{"formula": "amorphous SiO₂ surface with OH at an areal density of 4.1 nm⁻²", "case": "surface O atom (bonded to Si, and to Si of the adsorbate; 0.4 Å below the adsorbate-free surface's top heavy atom) beside the adsorbed product of the step O-H* + SiH2I2 → O-SiH2I* + HI, 0.69 nm⁻² coverage", "xc": "PBEsol ΔSCF on r2SCAN+rVV10 geometries", "remark": "its lab check passed, but had no case like this; one small patch, and a learned potential made the glass; the surface is metastable, as it has a lower form; the product may have lower forms", "core-level O 1s binding energy (from the vacuum level of the adsorbate-free surface, calibrated to one measured line) [eV]": 538.27, "core-level O 1s binding-energy shift (relative to the substrate's own line) [eV]": 0.11}
{"formula": "InGaZnO₄ (amorphous, quench rate = 3 K/ps)", "case": "O atom (bonded to 1 In and 2 Ga at 1.86 to 2.27 Å), non-defective cell, melt-quench realization 1", "xc": "HSE06 on r2SCAN geometries", "remark": "such values missed their lab check; a learned potential made the glass", "quadrupole coupling C_Q of ¹⁷O [MHz]": 6.06}
{"formula": "third intermediate in the aqueous cleavage of the Si-N bond of Si(NH2)3-NHSi(NH2)3 (a cluster model of silicon nitride) by water (helped by H3PO4)", "case": "3 further explicit waters, etchant at 1 mol/L, associative path; at this point: adduct", "xc": "ωB97M-V/SMD//B3LYP-D4", "Si-N Wiberg bond order (bond to the leaving group)": 0.41, "intrinsic atomic orbital charge on the central Si [e]": 1.74, "intrinsic atomic orbital charge on the leaving N [e]": -0.94, "Si-O Wiberg bond order (new bond)": 0.71}
{"formula": "(111)-oriented silicon with H termination (1 H per surface Si)", "case": "reaction Si-H* + AlCl3 → Si-AlCl2* + HCl (ligand exchange on a hydrogen-ended surface), lateral cell size 1.15 nm²", "xc": "r2SCAN+rVV10", "change in the cell's outward dipole (at the transition state, from the surface before the step) [e Å]": -0.26, "Hirshfeld charge of the reacting Si atom (at the transition state) [e]": -0.04, "Hirshfeld charge of the reacting H atom (at the transition state) [e]": 0.04, "Hirshfeld charge of the reacting Al atom (at the transition state) [e]": 0.33, "Hirshfeld charge of the reacting Cl atom (at the transition state) [e]": 0.04, "change in the cell's outward dipole (after the step, with any gaseous product gone, from the surface before the step) [e Å]": -0.24}
{"formula": "two-atom system of uncharged Ru and Ir in free space", "case": "lowest-lying state found, rV(r)/(Z_1Z_2) in atomic units", "xc": "scalar-relativistic r2SCAN", "remark": "not checked against measurements; lacks spin-orbit coupling, which matters here", "screening function (1.8 Å apart)": -1.79e-05, "screening function (2 Å apart)": -0.000137}
{"formula": "a shorted capacitor of wurtzite Al0.67Sc0.33N (0001) between Ti-ended TiN(111) electrodes", "case": "6 cation planes thick, ordered alloy with zigzag chains of the rarer cation, rock-salt TiN strained to fit the film, abrupt single-domain model", "xc": "TASK on r2SCAN+rVV10 geometries", "remark": "the same calculation in HSE06 missed its lab check; the electrode is strained by up to 5.6%; the film is so thin that its interfaces distort its middle", "electron barrier (interface that the polarization points away from) [eV]": 0.65, "electron barrier (interface that the polarization points toward) [eV]": 2.13, "hole barrier (interface that the polarization points away from) [eV]": 3.25, "hole barrier (interface that the polarization points toward) [eV]": 1.77}
{"formula": "Al₇GaN₈", "sg": "Cm, #8", "case": "O-on-N substitution, ordered alloy, Wyckoff 4b, NN: 3 Al + 1 Ga, d_avg = 1.90 Å", "xc": "HSE06", "remark": "a lower state may be missing; the host's gap may be too narrow; this method missed its lab check", "transition level above valence band (+1/-1) [eV]": 4.54, "transition level below conduction band (+1/-1) [eV]": 0.69}
{"formula": "copper", "sg": "Fm-3m, #225", "case": "atomic O_ads on the (100) face, (9 -1 1) vicinal without reconstruction, 11.4 Å wide terraces separated by steps running along [011], O–O spacing 7.6 Å parallel to the steps", "xc": "RPBE on rescaled PBEsol geometries", "remark": "not checked against measurements; sensitive to the k-mesh; the binding is too near zero to tell its sign", "binding energy to the step (from its best terrace site to its best step site, positive if it gathers at steps) [eV]": 0.00, "change in the step energy per length (on moving the O from the terrace to the step) [meV/Å]": 0, "log10 of the ratio of its best step site's occupancy to its best terrace site's (dilute Boltzmann estimate at 25 °C)": 0.1, "log10 of the ratio of its best step site's occupancy to its best terrace site's (dilute Boltzmann estimate at 200 °C)": 0.0, "log10 of the ratio of its best step site's occupancy to its best terrace site's (dilute Boltzmann estimate at 400 °C)": 0.0}